{"compound": "V₃La₂Sr₆LiO₁₆", "space_group": "P1̄", "system": "(001)-oriented surface, on: anion", "method": "r2SCAN+U", "adsorption energy of CH3 on an anion [eV]": 0.18}